Simulation summary

* Ba₄RhO₆ in #139, neutral missing oxygen atom (VO) (next to 6 Ba), supercell of 33 atoms: r2SCAN electronic density of states near the Fermi level (within about 0.4 eV) 0.313 states/eV per atom
* ZrTi2N3 in P-3m1: r2SCAN electronic density of states near the Fermi level (within about 0.4 eV) 0.378 states/eV per atom
* Hf₂S in #194: HISS electronic density of states near the Fermi level (within about 0.4 eV) 0.315 states/eV per atom
* Ba₆Os₂N₆O in #148, neutral hydrogen at an interstitial site (Hᵢ), supercell of 30 atoms: PBEsol (remark: doubtful) electronic density of states near the Fermi level (within about 0.4 eV) 0.507 states/eV per atom
* BaGa₄ in #139, substitutional strontium on the barium site (SrBa), 1 out of 5: PBEsol electronic density of states near the Fermi level (within about 0.4 eV) 0.256 states/eV per atom
* TiNiAl₂ in #156, substitutional zinc on the nickel site (ZnNi), 1 out of 9: PBEsol electronic density of states near the Fermi level (within about 0.4 eV) 0.702 states/eV per atom
* Sn₃Ge₈C₃ in #8, neutral germanium self-interstitial (Geᵢ), supercell of 42 atoms: HSE06 electronic density of states near the Fermi level (within about 0.4 eV) 0.140 states/eV per atom
* TaPd in #129, substitutional cadmium on the tantalum site (CdTa), 1 out of 16: PBEsol electronic density of states near the Fermi level (within about 0.4 eV) 0.511 states/eV per atom
* Fe₁₅Pd in #221, neutral palladium antisite on the iron site (PdFe) (site 1 of 4), supercell of 32 atoms: r2SCAN electronic density of states near the Fermi level (within about 0.4 eV) 0.605 states/eV per atom, near-E_F spin polarization -58.22 %, net spin magnetisation per cell 79.58 μB, highest spin moment of any atom 2.942 μB
* IrPd₇ in #225, substitutional lithium on the iridium site (LiIr), 1 out of 4: r2SCAN electronic density of states near the Fermi level (within about 0.4 eV) 1.569 states/eV per atom
* Mo₃N₂ in #15, neutral molybdenum self-interstitial (Moᵢ), supercell of 30 atoms: optPBE-vdW electronic density of states near the Fermi level (within about 0.4 eV) 0.533 states/eV per atom
* La₄PtSeS₂ in #10, substitutional phosphorus on the selenium site (PSe), 1 out of 4: optB88-vdW electronic density of states near the Fermi level (within about 0.4 eV) 0.620 states/eV per atom
* YRuPdSi₂ in #119, substitutional lead on the silicon site (PbSi), 1 out of 10: SCAN+rVV10 electronic density of states near the Fermi level (within about 0.4 eV) 0.416 states/eV per atom
* MoFePt₁₄ in #123, neutral missing platinum atom (VPt) (site 4 of 5), supercell of 32 atoms: PBEsol electronic density of states near the Fermi level (within about 0.4 eV) 1.051 states/eV per atom, near-E_F spin polarization -0.72 %, net spin magnetisation per cell 8.373 μB, highest spin moment of any atom 3.262 μB
* Ca₆As₃O₂ in #69: GAM electronic density of states near the Fermi level (within about 0.4 eV) 0.532 states/eV per atom
* BaIr₂B₂ in #139, neutral carbon at an interstitial site (Cᵢ), supercell of 25 atoms: r2SCAN+rVV10 electronic density of states near the Fermi level (within about 0.4 eV) 0.304 states/eV per atom
* CdSnBi2 in I-42d: HSE06 electronic density of states near the Fermi level (within about 0.4 eV) 0.089 states/eV per atom
* MoSi2-type Ti₂Pd, substitutional platinum on the titanium site (PtTi), 1 out of 18: GAM electronic density of states near the Fermi level (within about 0.4 eV) 0.937 states/eV per atom
* cubic Laves phase ScNi₂: vdW-DF2 (remark: doubtful: the average over energy may be far from the value at the Fermi level itself, and can even change the other way) electronic density of states near the Fermi level (within about 0.4 eV) 0.802 states/eV per atom
* Sr3Sn4Sb in I4/mcm, La substituting for Sr (11-fold site), 1 in 12: AM05 electronic density of states near the Fermi level (within about 0.4 eV) 0.449 states/eV per atom
* Ru₂Pt₂NiAl₅ in #123, neutral aluminum antisite on the platinum site (AlPt), supercell of 40 atoms: r2SCAN-L electronic density of states near the Fermi level (within about 0.4 eV) 0.377 states/eV per atom
* LaAu2ZnGa in F222: HSE06 electronic density of states near the Fermi level (within about 0.4 eV) 0.514 states/eV per atom
* Y₄SeS₂ in #166: HISS electronic density of states near the Fermi level (within about 0.4 eV) 0.414 states/eV per atom
* Ag₃In in #12, substitutional gallium on the indium site (GaIn), 1 out of 8: MS-B86bl electronic density of states near the Fermi level (within about 0.4 eV) 0.304 states/eV per atom